DFT results

When the reaction O-H* + HfCp2Me2 → O-Hf(C5H5)2Me* + CH4 (HfCp2Me2 = bis(cyclopentadienyl)dimethylhafnium) at a full inhibitor layer of acetic acid (bound by AcOH + OH* → C2H3O2* + H2O; 6.7 per nm²), less one molecule per cell, on a-HfO2 with a surface OH coverage of 6.7 per nm² (1.19 nm² slab cell, gas phase at 10 Pa) is calculated with transition-state theory on r2SCAN+rVV10 (remark: not checked against measurements; a surface atom is drawn up, over an unknown barrier; one patch of a glass that a learned potential made; with estimated vibrations), the Arrhenius activation energy for product desorption into the gas phase at 250 °C is 0.13 eV, the log10(ν_des / s⁻¹) of the gaseous product at 250 °C is 12.9 and the log10(k_des/s⁻¹) of the gaseous product at 250 °C is 11.7.